Task: estimate the PBE result for InSc3O6 (R3) (+1% biaxial strain in the (0001) plane).
Answer: calculated min. direct gap 3.705 eV